Calculated properties

KAuP2 in Cm by PBEsol => mean distance between the potassium site and the 3 closest atoms 3.230 Å